formula	system	functional	remark	result
(Sc,Ta)-codoped ZrO2 in the non-polar Pbcn phase, with Sc on 6.25% and Ta on 6.25% of cation sites	0 GPa, Zr28Sc2Ta2O64 quasirandom supercell, single configuration	HSE06 on r2SCAN+rVV10 geometries	not checked against measurements	calculated band gap (counting any defect levels) 5.80 eV
corundum (Al2O3)	oxygen self-interstitial, charge +2, spin 1, about C1 symmetry, nucleus: Al with 6 O at 1.77 to 1.94 Å, 1.87 Å from the atom with the most spin	DD-PBE0 on HSE06 geometries	a lower, rearranged state exists; the ground state is unsure; the isotropic part lacks core polarization	isotropic ²⁷Al hyperfine coupling a -11.1 MHz; axial ²⁷Al hyperfine coupling b (A∥ = a + 2b) 1.46 MHz
hydroxylated α-cristobalite SiO2(101) (single silanols, 4.9 OH/nm²)	band of the twist of NH2 bonded to Hf and N (mixed with the rock of NH2 bonded to Hf and N; bend of NH bonded to Hf and N; one mode per cell) at the reacting site after the step O-HfCl3* + N2H4 → O-HfCl2(NHNH2)* + HCl (earlier: HfCl4 binds at O-H and loses Cl as HCl), in-plane cell area of 1.6 nm²	PBEsol	such values missed their lab check in r2SCAN+rVV10; the product may have lower forms	harmonic wavenumber 1180 cm-1
gas-phase reaction Ru(EtCp)2 → Ru(EtCp) + EtCp	-	a collision-limit estimate on r2SCAN-D4//PBE0-D3(BJ) with Lindemann falloff	not checked against measurements	log10 of an upper bound on the rate constant in s⁻¹ (300 °C, in 100 Pa of N2) -29.4